According to PET-OMAD-S (machine-learned potential), InGa₃N₃As [#156] has a bulk modulus of 118 GPa.
At the PBEsol on HSE06 bands + spin-orbit coupling level, half-Heusler ZrRhSb (+0.5% biaxial strain in the (110) plane) shows an electron mobility at 300 K (mean over directions) of 30.49 cm²/(V s), an electron mobility at 300 K (in the strained plane, on average) of 30.96 cm²/(V s), an electron mobility at 300 K (normal to the strained plane) of 29.54 cm²/(V s), a hole mobility at 300 K (mean over directions) of 175.2 cm²/(V s), a hole mobility at 300 K (in the strained plane, on average) of 134.8 cm²/(V s) and a hole mobility at 300 K (normal to the strained plane) of 255.8 cm²/(V s).
At the HISS+SOC level, Ta₃P₅ [#63] (+1.5% biaxial strain in the (010) plane) shows a theoretical band gap of 0.00 eV.
At the r²SCAN level, FrYTe₂ [#194] shows a formation energy of -1.64 eV/atom.
According to SCAN, Ta₂NbSb [#131] has a density of states within about 0.2 eV of the Fermi level of 0.470 states/eV per atom.
According to MACE-MPA-0 (machine-learned potential), RbHI₂ [#140] (on the lattice of CsHI2) (remark: without LO-TO splitting) has a highest zone-center phonon frequency of 824 cm-1.
According to PBEsol, TlNaS [#129] has a formation energy of -0.64 eV/atom.
According to r²SCAN, ordered Zr₀.₅Ti₀.₅GeO₄ [#82] has a volume of 10.0 Å³/atom.
According to HSE12s, W₅Cu [#123] (on the lattice of Nb5Cu) has a theoretical band gap of 0.00 eV.
According to HSE06+D3(BJ), ordered SrGa₀.₅Al₀.₅ [#160] (remark: doubtful: differences from other cells or methods may come from unequal k-meshes, smearings or other settings) has a lowest optical phonon at the zone centre (negative if imaginary) of 78.20 cm⁻¹.
According to HSE06, Pd₃Si [#12] has a formation energy of -0.70 eV/atom. In experiments on Pd3Si (Pnma), the formation enthalpy is -253 kJ/mol (298 K).
At the r²SCAN level, In₄PN₂Sb [#115] shows a theoretical band gap of 0.00 eV.
At the r²SCAN level, Pb₂CuO₂F₂ [#139] (on the lattice of Ba2CuO2F2) shows a theoretical band gap of 0.00 eV.
At the PET-MAD-S 1.6 (machine-learned potential) level, Ca₃BPO₃ [#194] shows a lowest optical phonon at the zone centre (negative if imaginary) of 87.82 cm⁻¹, a mean lattice thermal conductivity at 300 K of 3.212 W/(m K), a lattice thermal conductivity across the c axis at 300 K of 3.171 W/(m K), a lattice thermal conductivity along the c axis at 300 K of 3.296 W/(m K) and a mean lattice thermal conductivity at 300 K with a single isotope of each element of 3.247 W/(m K).
At the HSE06 level, In₃BP₄ [#38] shows a theoretical band gap of 0.68 eV.
According to rVV10, HfWS2Te2 [P-6m2] has a lowest optical phonon at the zone centre (negative if imaginary) of 21.34 cm⁻¹.